Simulation summary

Formula  Symmetry  Case  Functional  Remark  Result
Sc2NiAs  #38  (010) facet, 5.5-Å-thick slab  DFT (LDA)  doubtful: it includes the strain energy of another functional's geometry  surface energy per unit area 1.9 J m⁻²
Mn  #223  (111) facet, 4.1-Å-thick slab  DFT (r2SCAN)  doubtful  surface energy per unit area 1.0 J m⁻²
BeOsSi  #107  (110) facet, 10.5-Å-thick slab  HSE03  doubtful: it includes the strain energy of another functional's geometry  surface energy per unit area 2.5 J m⁻²
BeHg3Te3S  #6  -  r²SCAN50  doubtful: it includes the strain energy of another functional's geometry  energy of mixing ΔE_mix (reference states: BeHg3Te4 and BeHg3S4, both in space group Amm2) 33.05 meV/atom
Ta4V2C3  P3m1  neutral Ta vacancy (site 2 of 4), 36-atom cell, from the pure elements  DFT-PBEsol  -  defect formation energy 5.1 eV
PtPd4  #87  (110) facet, 8.7-Å-thick slab  DFT (r2SCAN)  -  calculated VBM–CBM gap 0.0 eV
Ba2CdP2  #36  (100) facet, 8.9-Å-thick slab  vdW-DF-C09  doubtful: it includes the strain energy of another functional's geometry  surface energy per unit area 1.0 J m⁻²
scheelite-type YAsO4  #88  -  DFT (r2SCAN)  -  heat of formation -2.7 eV per atom
Ca2Mn3ReO16  #8  -  r²SCAN+rVV10  doubtful  hole eff. mass (directional harmonic avg.) 3.485 m₀
Rh3Zn  #166  -  DFT (r2SCAN)  -  DOS near EF (about ±0.4 eV) 1.080 states/eV per atom
Hf5Zr3C8  #156  vanadium atom occupying a zirconium lattice site (site 2 of 3), on 1 of 9 sublattice sites  hybrid DFT (HSE06)  doubtful: it includes the strain energy of another functional's geometry  substitution energy 1.8 eV
Ge3Si2  #44  neutral germanium-site vacancy (V_Ge) (site 3 of 6), 30 atoms per supercell  DFT (r2SCAN)  -  mean outward displacement of first-shell atoms from the defect site -0.207 Å; maximum host-atom displacement 0.292 Å